DFT results

With optB88-vdW//rev-vdW-DF2, we obtain for conversion of the ring species cyclo[CCH(O)CHCH2CHCH]* to cyclo[CCH(O)CHCHCHCH]* with release of H* onto Ir(211) (remark: the same calculation in rev-vdW-DF2 missed its lab check) a forward activation barrier from the adsorbed reactant of 0.67 eV. With RPBE//rev-vdW-DF2, we obtain for the reaction cyclo[C(CH2CH3)CH2CH2CH2CH2CH2]* → cyclo[C(CH2CH3)CH2CH2CH2CH2CH]* + H* on Mo(110) a forward activation barrier from the adsorbed reactant of 0.27 eV. With r²SCAN+rVV10//rev-vdW-DF2, we obtain for dissociation of adsorbed SiBrCl into SiBr* and Cl* on Si-terminated C54 TiSi2(111) (remark: the same calculation in rev-vdW-DF2 missed its lab check; the saddle has no imaginary mode on a rigid slab; the surface itself rearranges) a forward activation barrier from the adsorbed reactant of 0.62 eV. With RPBE//rev-vdW-DF2, we obtain for the reaction RuCp(CO)2* → RuCp(CO)* + CO* on Ru(10-11) a forward activation barrier from the adsorbed reactant of 0.12 eV. With r²SCAN+rVV10//rev-vdW-DF2, we obtain for the reaction Nb(CH2)(CH3)* → Nb(CH3)* + CH2* on Si-terminated NbSi2(10-12) (remark: the same calculation in rev-vdW-DF2 missed its lab check) a forward activation barrier from the adsorbed reactant of 0.89 eV. With r²SCAN+rVV10//rev-vdW-DF2, we obtain for Al(CH3)F(ads) → AlF(ads) + CH3(ads) on mixed-terminated (Al/Co) CoAl(110) (remark: the same calculation in rev-vdW-DF2 missed its lab check; the slab's lower magnetic state isn't used) a forward activation barrier from the adsorbed reactant of 0.11 eV. Calculations on the reaction ZnCl2* → ZnCl* + Cl* on Rh(111) precovered with 11.9 Zn per nm² (1.01 nm² cell) with optB88-vdW//rev-vdW-DF2 (remark: the same calculation in rev-vdW-DF2 missed its lab check on clean surfaces' barriers; the surface itself rearranges; an adsorbed state may be short-lived) yield a forward activation barrier from the adsorbed reactant of 0.01 eV. With r²SCAN+rVV10//rev-vdW-DF2, we obtain for the reaction CO* → C* + O* on Al/Ni-terminated NiAl(110) precovered with 8.5 CO per nm² (0.94 nm² cell) (remark: the same calculation in rev-vdW-DF2 missed its lab check on clean surfaces' barriers; the barrier may be too high, as the path starts above the reactants' lowest state; the saddle has no imaginary mode on a rigid slab; the surface itself rearranges; the saddle is mainly another motion than the bond's breaking) a forward activation barrier from the adsorbed reactant of 1.97 eV, a transition-state level on the energy profile, with the gas-phase reactant as zero of 1.54 eV and a ΔE_a,app (covered − clean), with gas-phase reference states of 1.43 eV. Calculations on the reaction MoO(OH)* → MoO2* + H* on Si-terminated Mo3Si(110) with RPBE//rev-vdW-DF2 yield a forward activation barrier from the adsorbed reactant of 1.04 eV. With rev-vdW-DF2, we obtain for CHOH* dissociation to COH* + H* on the CoSi(100) surface exposing both Co and Si (remark: this method missed its lab check) a forward activation barrier from the adsorbed reactant of 0.73 eV. With r²SCAN+rVV10//rev-vdW-DF2, we obtain for the reaction (Cp)* → CHCHCHCHCH* on Al/Rh-terminated RhAl(110) (remark: the same calculation in rev-vdW-DF2 missed its lab check) a forward activation barrier from the adsorbed reactant of 1.71 eV. Calculations on WO2Cl(ads) → WOCl(ads) + O(ads) on Si-terminated tetragonal WSi2(112) with optB88-vdW//rev-vdW-DF2 (remark: the same calculation in rev-vdW-DF2 missed its lab check; the saddle has no imaginary mode on a rigid slab) yield a forward activation barrier from the adsorbed reactant of 1.10 eV.